Computed values

With HSE06 (partly with r²SCAN force constants) + T-matrix and Boltzmann transport, we obtain for interstitial B in 3C-SiC (F-43m) (charge +1, no free-carrier scattering) (remark: the same calculation in r2SCAN missed its lab check on dopants that give free carriers; the defect's scattering is probably a little low; may not be converged in the phonon mesh; from a small supercell, whose images affect the defect strongly) a κ_ph (T = 300 K, n_def = 1 × 10¹⁷ cm⁻³) of 540 W/m·K, a κ_ph (T = 300 K, n_def = 1 × 10¹⁸ cm⁻³) of 534 W/m·K, a lattice thermal conductivity κ_l (300 K, 1e19 defects/cm³) of 482 W/m·K, a phononic thermal conductivity at 300 K with 1 × 10²⁰ defects per cubic centimeter of 317 W/m·K and a 300 K lattice thermal conductivity at a defect density of 1E21 cm-3 of 159 W/m·K.